First-principles data

BEEF-vdW run on LiBC7 (space group #62) finished: magnetic moment = 0.00 μB per atom
r2SCAN+U run on V2O3 (space group #15) (remark: the magnetic order is undecided) finished: magnetic moment = 0.00 μB per atom
r²SCAN run on La2PdSiO6 (space group #2) finished: magnetic moment = 0.00 μB per atom
r2SCAN+U run on Fe2MoO6 (space group #109) finished: magnetic moment = 0.00 μB per atom
r2SCAN+U run on IrMoO6 (space group #201) finished: magnetic moment = 0.00 μB per atom
r²SCAN run on FeScGaAlN4 (space group #139) finished: magnetic moment = 0.00 μB per atom
r²SCAN run on Zn3O (space group #63) finished: magnetic moment = 0.00 μB per atom
r2SCAN+rVV10 run on TiO(CO3) (space group #14) finished: magnetic moment = 0.00 μB per atom
r²SCAN run on GaNbWO6 (space group #2) finished: magnetic moment = 0.00 μB per atom
r2SCAN+rVV10 run on CrSbS3 (space group #148) finished: magnetic moment = 0.00 μB per atom
r²SCAN run on CaAgSe2 (space group #14) finished: magnetic moment = 0.00 μB per atom
r2SCAN+U+rVV10 run on Cr4OF14 (space group #12) finished: magnetic moment = 0.00 μB per atom
r2SCAN+rVV10 run on AgBi2Te4 (space group #156) finished: magnetic moment = 0.00 μB per atom
r2SCAN+rVV10 run on YBiO (space group #129) finished: magnetic moment = 0.00 μB per atom
r2SCAN+U run on Sr2FeCrO5 (space group #187) finished: magnetic moment = 0.00 μB per atom
r²SCAN run on Ga7B3 (space group #2) finished: magnetic moment = 0.00 μB per atom